DFT results

Task: estimate the PBEsol result for the band of the bend of OH bonded to Si (the 2nd highest in wavenumber of 3 such; one mode per cell) at the reacting site before the step Mg-O-H* + HfCl4 → Mg-O-HfCl3* + HCl (earlier: MgCp2 binds at O-H and loses Cp as CpH, then H2O replaces the grafted group's Cp with OH, releasing CpH) on OH-terminated α-cristobalite SiO₂(101) with 4.9 single Si-OH groups per nm² (simulation cell of 1.6 nm²) (remark: not checked against measurements; other bonds also changed, which the equation doesn't show).
Answer: per-cell infrared absorption intensity for light polarized normal to the surface 13 km/mol